Simulation summary

r2SCAN meta-GGA gives BaMoOsP2 (space group I-4m2) a volume of 20.7 Å³/atom.